Simulation summary

With r2SCAN on HSE06 geometries, we obtain for a complex of Ti on the Al site and Zn on the Al site in 2H-aluminum nitride (charge -1, spin 1/2, about Cs symmetry, nucleus: Al with 4 N at 1.84 to 1.90 Å, 3.12 Å from the atom with the most spin, mean of 2 alike) a quadrupole coupling eQVzz/h of ²⁷Al of 3.22 MHz and a net spin on the atom (in its Voronoi cell) of 0.002 electrons.
With PBEsol on HSE06 geometries, we obtain for a complex of N on the O site and Zr on the Al site in alpha-alumina in No. 167 (charge -1, spin 1/2, about C1 symmetry, nucleus: Al with 6 O at 1.84 to 2.00 Å, 3.47 Å from the atom with the most spin) a quadrupole coupling eQVzz/h of ²⁷Al of -6.61 MHz and a net spin on the atom (in its Voronoi cell) of 0.005 electrons.